DFT results

Within RPBE//rev-vdW-DF2, the reaction CNH2* → CNH* + H* on Sc/Si-terminated ScSi(010) (axes c < a < b) (remark: not checked against measurements; the program warned about an electronic state) is found to have a ΔE_rxn (species adsorbed separately) of -0.69 eV.
The reaction aniline → NHPh* + H* (by N-H scission) on amorphous Al₂O₃ with 7.2 × 10¹⁴ F atoms/cm² (A = 1.11 nm² per cell) was studied in rev-vdW-DF2//r²SCAN+rVV10 (remark: not checked against measurements; one patch of a glass that a learned potential made; the slab has a lower form), where its E(adsorbed products) − E(separated reactants) equals -0.31 eV.
The etch step (*Si)SiF3 + HF(g) → *SiH + SiF4(g) (HF breaking the last Si-Si back bond; once the site has reacted with 2 HF) on hydrogen-terminated silicon (110) with one Si-H bond per top-layer atom (simulation cell of 1.25 nm²) was studied in HSE06-D3(BJ)//r²SCAN+rVV10 with a ωB97M-V cluster correction (remark: not checked against measurements; may include the relief of strain in an etched pit), where its reaction energy from separated reactants to separated products equals -2.59 eV, its energy of the adsorbed products relative to the separated reactants equals -2.83 eV and its E_des of the gaseous product equals 0.25 eV.
Within RPBE//rev-vdW-DF2, CH₂CHC(O)CHCCHC* → CHCHC(O)CHCCHC* + H* on Ru(0001) (remark: not checked against measurements) is found to have a ΔE_rxn (species adsorbed separately) of -0.18 eV.
CH₂C(O)CHNCHO(a) → OCHNCHCO(a) + CH₂(a) on the copper (111) surface was studied in optB88-vdW//rev-vdW-DF2 (remark: not checked against measurements), where its ΔE_rxn (species adsorbed separately) equals 1.44 eV.
Within r²SCAN+rVV10//rev-vdW-DF2, the reaction MoO(OH)F2* + H* → MoOF2* + H2O* on Mo(110) (remark: this method puts whole depositions too far uphill) is found to have a ΔE_rxn (species adsorbed separately) of 1.26 eV.
Within optB88-vdW//rev-vdW-DF2, the reaction CH3C* → CH2C* + H* on Al-terminated Al3Ti(110) (remark: not checked against measurements) is found to have a ΔE_rxn (species adsorbed separately) of 0.28 eV.
Within HSE06-D3(BJ)//r²SCAN+rVV10, the reaction O-H* + MoCl5 → O-MoCl4* + HCl at a full inhibitor layer of bis(dimethylamino)dimethylsilane (bound by SiMe2(NMe2)2 + H* → SiC4H12N* + C2H7N; 2.1 per nm²) on amorphous SiO₂ film surface with an areal OH density of 4.1/nm² (A = 1.45 nm² per cell) (remark: not checked against measurements; one patch of a glass that a learned potential made; the slab has a lower form) is found to have a reaction energy from the separated reactants to the separated products of 0.25 eV.
The reaction MoCl5 → MoCl4* + Cl* at a full inhibitor layer of acetic acid (bound by AcOH → C2H3O2* + ½ H2; 6.8 per nm²) on bare Co(0001) (1.47 nm² cell) was studied in optB88-vdW//r²SCAN+rVV10 (remark: not checked against measurements; a product has no bond to the surface, and might desorb; the inhibitors move aside, over an unknown barrier), where its E(adsorbed products) − E(separated reactants) equals -0.70 eV.
surface decomposition of AlClI₂* to AlClI* + I* on the Al termination of Al₃Ta(110) was studied in optB88-vdW//rev-vdW-DF2 (remark: this method puts whole depositions too far uphill), where its ΔE_rxn (species adsorbed separately) equals 0.32 eV.
the elementary step Mo(NH₂)F₆* → Mo(NH₂)F₅* + F* on β-Mo₂N(001) (Mo/N termination) was studied in optB88-vdW//rev-vdW-DF2 (remark: this method puts whole depositions too far uphill), where its ΔE_rxn (species adsorbed separately) equals -0.97 eV.
Within optB88-vdW//rev-vdW-DF2, Co(CH₂CHCH)(CO)₃(ads) → Co(CO)₃(ads) + CH₂CHCH(ads) on CoSi₂(111) with Si termination (remark: this method puts whole depositions too far uphill) is found to have a ΔE_rxn (species adsorbed separately) of -0.57 eV.
Within HSE06-D3(BJ)//r²SCAN+rVV10, the reaction O-H* + Hf(NEtMe)4 → O-Hf(NEtMe)3* + HNEtMe (Hf(NEtMe)4 = tetrakis(ethylmethylamido)hafnium) on wurtzite-type CoO(0001) surface with a bridging OH coverage of 5.7 nm⁻² (model of the native oxide of Co) (A = 1.40 nm² per cell) (remark: not checked against measurements) is found to have an E(adsorbed products) − E(separated reactants) of -3.04 eV, a reaction energy from the separated reactants to the separated products of -2.42 eV and an energy of desorption of the volatile product of 0.61 eV.
Within r²SCAN+rVV10, the reaction Ru(dmbd)(CO)3 → RuC9H10O3(NH2)* (in which the surface's Si-N bond parts, with what it took from the surface in brackets; Ru(dmbd)(CO)3 = tricarbonyl(2,3-dimethylbutadiene)ruthenium) on amorphous Si3N4 with 4.3 NH2 and 4.3 NH per nm² (1.16 nm² cell) (remark: not checked against measurements; its edge-sharing tetrahedra may be unusually reactive; one patch of a glass that a learned potential made; the slab has a lower form) is found to have an E(adsorbed products) − E(separated reactants) of -0.59 eV.
Within RPBE//rev-vdW-DF2, bond scission in SiI₄* yielding SiI₃* + I* on Si-terminated TiSi(210) (axes chosen so that b < c < a) (remark: not checked against measurements; an adsorbate has partly split) is found to have a ΔE_rxn (species adsorbed separately) of -0.52 eV.
Within optB88-vdW//rev-vdW-DF2, the reaction cyclo[CH(Si)CHCHCHCH]* → (Cp)* + Si* on Si-terminated C54-TiSi2(111) (remark: not checked against measurements; the surface itself rearranges) is found to have a ΔE_rxn (species adsorbed separately) of -0.32 eV.